Calculated properties

Within PBEsol, the (11-20) surface of Co2NiAl [R3m] (6.4 Å film) is found to have a density of states within about 0.2 eV of the Fermi level of 1.105 states/eV per atom, a spin polarisation near the Fermi level of -49.28 % and a largest spin moment on one atom of 1.847 μB.